Simulation summary

elemental silicon, point defect $\mathrm{Ba_{Si}}$ by DD-RSH-CAM -> nearest-neighbour Ba–Si distance, charge state -2 3.04 Å, off-center displacement of Ba (charge state -2) 1.20 Å
zinc-blende Ge$_{0.5}$Si$_{0.5}$, point defect $\mathrm{Ba_{Ge}}$ by DD-RSH-CAM -> nearest-neighbour Ba–Si distance, charge state 0 2.85 Å, off-center displacement of Ba (charge state 0) 1.32 Å, nearest-neighbour Ba–Si distance, charge state -1 3.06 Å, off-center displacement of Ba (charge state -1) 1.30 Å, nearest-neighbour Ba–Si distance, charge state -2 3.06 Å, off-center displacement of Ba (charge state -2) 1.28 Å